Calculated properties

crystal  symmetry  method  computed bandgap energy [eV]
Sc4Cr5MoO24  Cmm2  HSE06  3.2
CdLi₆Ge₃Te₂Se₄S₄  P1  HSE06  2.1
ZnSiO₃  Pnma  HSE06 with spin-orbit coupling  5.2
Be₂MgCaTe₄  I4̄  HSE06  2.6